PBEsol predicts that Cs2RbTaS2Se2 in P2 has a calculated VBM–CBM gap of 2.43 eV.
r²SCAN+D4 gives CBrN in R3m (in the unit cell of CIN) a calculated VBM–CBM gap of 5.64 eV.
PET-OMat-S (machine-learned potential) predicts that Sc2Rh4ZnSn in R-3m has a lowest zone-center optical phonon frequency (negative if imaginary) of 107.4 cm-1.
r²SCAN+D4 gives C3Cl3N3 in C2/c (at 4 GPa) a calculated E<sub>g</sub> (direct) of 3.976 eV.